Calculated properties

A neutral B vacancy (site 2 of 2) in LaFe3B4O12 (R32) (40-atom cell, from the pure elements) was studied in DFT (LDA) (remark: not the ground state; doubtful: it includes the strain energy of another functional's geometry), where its E_f equals 6.94 eV. Within r²SCAN+SOC, neutral antisite In on the Al sublattice (In_{Al}) (site 1 of 3) in ordered In0.25Al0.75N (P21) (32-atom cell, chemical potentials of the pure elements) (remark: doubtful: it includes the strain energy of another functional's geometry) is found to have an E_f of 3.32 eV. Within r²SCAN+D3(BJ), neutral interstitial H (H_{i}) in As1 Ca2 H1 (Cmcm) (32-atom cell, chemical potentials of the pure elements) is found to have an E_f of 1.31 eV. Within WC, a neutral Sc vacancy in YScAlInN4 (P2/m) (32-atom cell, from the pure elements) (remark: doubtful: it includes the strain energy of another functional's geometry) is found to have an E_f of 9.02 eV. Within DFT-r2SCAN, a neutral vacancy on the Au sublattice (V_{Au}) (8-fold site) in Au3 Ca4 Rh1 (R-3m) (32-atom cell, chemical potentials of the pure elements) (remark: doubtful) is found to have an E_f of 1.24 eV. Neutral antisite S on the Sn sublattice (S_{Sn}) (site 3 of 3) in S8 Sn3 Ti1 (P3m1) (48-atom cell, chemical potentials of the pure elements) was studied in r²SCAN+D3(BJ) (remark: doubtful: the cells may differ in a second way, such as a distortion that only some of them made, so their differences needn't come from the stated change), where its E_f equals 3.25 eV. A neutral interstitial H atom (H_{i}) in ordered Hf4.5Ti0.5In (P4/mmm) (24-atom cell, chemical potentials of the pure elements) was studied in r²SCAN+SOC (remark: doubtful: it includes the strain energy of another functional's geometry), where its E_f equals -0.70 eV. A neutral Sn vacancy in SnSi11 (C222) (48-atom cell, Si-rich) was studied in DFT-HSE06 (remark: doubtful: it includes the strain energy of another functional's geometry), where its E_f equals 4.54 eV. A neutral vacancy on the Mo sublattice (V_{Mo}) (next to 6 Te) in ordered W0.25Mo0.75STe (P-6m2) (48-atom cell, chemical potentials of the pure elements) was studied in PET-OMat-S (machine-learned potential) (remark: doubtful: it includes the strain energy of another functional's geometry), where its E_f equals 2.33 eV. Within vdW-DF2, a neutral interstitial B atom (B_{i}) in Ga3 La2 Sn1 Zn4 (P-4m2) (30-atom cell, chemical potentials of the pure elements) (remark: doubtful: it includes the strain energy of another functional's geometry) is found to have an E_f of 2.97 eV. A neutral vacancy on the O sublattice (V_{O}) (next to 1 Pb and 1 Ta) in K3 O9 Pb1 Ta2 (P-3m1) (30-atom cell, chemical potentials of the pure elements) was studied in DFT-PBEsol, where its E_f equals 0.10 eV. A neutral vacancy on the Ga sublattice (v_{Ga}) (10-fold site) in Ga3 V5 (Fmmm) (32-atom cell, V-rich growth conditions) was studied in DFT-r2SCAN, where its E_f equals 3.14 eV. Within DFT-PBEsol, a neutral vacancy on the O sublattice (V_{O}) in BaY2O4 (barium yttrium oxide) (Fd-3m) (28-atom cell, chemical potentials of the pure elements) is found to have an E_f of 6.29 eV. Neutral antisite Sn on the Ta sublattice (Sn_{Ta}) in Sn2 Ta1 Ti3 (P-3m1) (54-atom cell, chemical potentials of the pure elements) was studied in DFT-PBEsol, where its E_f equals 0.94 eV. Within DFT-HSE06, a neutral vacancy on the vanadium sublattice (v_{V}) (next to 13 V and 1 Zn) in V8 Zn1 (I4/mmm) (27-atom cell, Zn-rich growth conditions) (remark: doubtful: it includes the strain energy of another functional's geometry) is found to have an E_f of 2.68 eV. Within DFT-PBEsol, neutral interstitial La (La_{i}) in La1 Y4 (R-3m) (35-atom cell, Y-rich growth conditions) is found to have an E_f of 1.90 eV. Within DFT-PBEsol, neutral antisite vanadium on the Ru sublattice in Ru1 Ti1 V2 (F-43m) (32-atom cell, chemical potentials of the pure elements) is found to have an E_f of 1.15 eV. Within DFT-PBEsol, neutral antisite Co on the vanadium sublattice (Co_{V}) in Co1 Fe1 Ti1 V1 (F-43m) (32-atom cell, chemical potentials of the pure elements) (remark: doubtful: the cell isn't fully relaxed) is found to have an E_f of 0.30 eV. Neutral interstitial Y (Y_{i}) in Au1 In8 Y2 (P4/mmm) (33-atom cell, chemical potentials of the pure elements) was studied in r²SCAN+D3(BJ)-ATM (remark: doubtful), where its E_f equals -0.09 eV. Within DFT-HSE06, a neutral Si vacancy in La3RhIn3Si2 (P31m) (27-atom cell, from the pure elements) (remark: doubtful: it includes the strain energy of another functional's geometry) is found to have an E_f of 1.65 eV. Within DFT-PBEsol, neutral antisite Ge on the S sublattice (Ge_{S}) (site 1 of 2) in As1 Ge1 La4 S2 (P2/m) (32-atom cell, chemical potentials of the pure elements) is found to have an E_f of 3.25 eV. A neutral interstitial Li atom (Li_{i}) in ordered Sn0.5Si1.5GeC (Fmm2) (32-atom cell, chemical potentials of the pure elements) was studied in DFT-r2SCAN (remark: doubtful: the cells may differ in a second way, such as a distortion that only some of them made, so their differences needn't come from the stated change), where its E_f equals -0.38 eV. Neutral antisite Sn on the Zn sublattice (Sn_{Zn}) in ZnSnO3 (zinc tin trioxide) (Pnc2) (40-atom cell, chemical potentials of the pure elements) was studied in DFT-r2SCAN (remark: doubtful), where its E_f equals 2.24 eV. A neutral S-on-Zn antisite (site 2 of 6) in Zn2STe (Cm) (36-atom cell, from the pure elements) was studied in DFT-HSE06, where its E_f equals 3.18 eV. A neutral vacancy on the Pd sublattice (V_{Pd}) (3-fold site) in Bi2 Pd4 Sb2 Sr3 (P-3m1) (44-atom cell, chemical potentials of the pure elements) was studied in DFT-HSE06 (remark: doubtful: it includes the strain energy of another functional's geometry), where its E_f equals 1.38 eV. Within r²SCAN+D3(BJ), neutral antisite Ca on the Mg sublattice (Ca_{Mg}) in Ba1 Ca1 Mg1 Te3 (Cmcm) (36-atom cell, chemical potentials of the pure elements) is found to have an E_f of -0.68 eV. A neutral vacancy on the Si sublattice (V_{Si}) (6-fold site) in Ni2 Si3 (P63/mmc) (40-atom cell, Si-rich growth conditions) was studied in rMS-RPBEl (remark: doubtful: it includes the strain energy of another functional's geometry), where its E_f equals 2.65 eV. Within DFT-r2SCAN, a neutral vacancy on the Cl sublattice (V_{Cl}) (next to 2 Cl) in Ag1 Cl7 Rb2 (C2/m) (40-atom cell, chemical potentials of the pure elements) is found to have an E_f of 1.29 eV. Neutral antisite Ge on the Si sublattice (Ge_{Si}) (next to 1 Ge and 3 Si) in ordered Ge0.25Si0.75 (Pmm2) (32-atom cell, Ge-rich growth conditions) was studied in DFT-r2SCAN, where its E_f equals 0.04 eV. A neutral vacancy on the Ru sublattice (V_{Ru}) in Nb2 Ru1 (I4/mmm) (27-atom cell, Ru-rich growth conditions) was studied in DFT-HSE06 (remark: doubtful: it includes the strain energy of another functional's geometry), where its E_f equals 2.82 eV. Within DFT-PBEsol, neutral antisite Ta on the Co sublattice (Ta_{Co}) in Co1 Rh1 Ta1 Zn1 (F-43m) (32-atom cell, chemical potentials of the pure elements) is found to have an E_f of 1.21 eV. Within DFT-r2SCAN, neutral antisite Ru on the Nb sublattice (Ru_{Nb}) in Nb1 Ru6 Ti1 (P4/mmm) (32-atom cell, chemical potentials of the pure elements) is found to have an E_f of 1.05 eV.